DFT results

When ScIn3N4 (space group Pm) is calculated with r2SCAN, the mean electron effective mass is 0.16 m_e. We ran TASK on PbMgSSe (space group Pmm2) and found that its mean electron effective mass is 0.48 m_e. When Sn2GeSiO8 (space group Pmmm) is calculated with r2SCAN, the mean electron effective mass is 0.25 m_e. We ran r2SCAN on GeSiO4 (space group Imm2) (at 7.5 GPa) and found that its mean electron effective mass is 0.58 m_e.